Calculated properties

compound  system  theory  remark  shortest nonbonded distance from adsorbate N to surface H [Å]  largest change in N-N bond length on adsorption [Å]
N2 adsorbed on OH-terminated 4H-SiC(0001), with one OH on each top Si atom  non-dissociative adsorption, θ = 1.02 nm⁻²  r²SCAN+rVV10  an idealized termination  2.63  0.000
N2 on Si(100)-(2×1) bearing a NH2–H pair on every dimer in the same-side (non-alternating) arrangement along the row  non-dissociative adsorption, θ = 0.85 nm⁻²  r²SCAN+rVV10  -  2.50  0.000